Calculated properties

At the PBE0-D3(BJ) level, the gas-phase reaction ScCl3(PMe3) → ScCl3 + PMe3 shows a Sc-P distance to the leaving ligand in the reactant of 2.647 Å, a total Wiberg-Mayer bond order to the leaving ligand of 0.54, a relaxed force constant of the bond that breaks of 92 N/m, a Bader charge on the leaving ligand in the reactant of 0.17 e and an electronic dissociation energy to unrelaxed fragments of 181 kJ/mol.
At the PBE0-D3(BJ) level, the gas-phase reaction ScCl3(PH3) → ScCl3 + PH3 shows a Sc-P distance to the leaving ligand in the reactant of 2.719 Å, a total Wiberg-Mayer bond order to the leaving ligand of 0.47, a relaxed force constant of the bond that breaks of 64 N/m, a Bader charge on the leaving ligand in the reactant of 0.11 e and an electronic dissociation energy to unrelaxed fragments of 108 kJ/mol.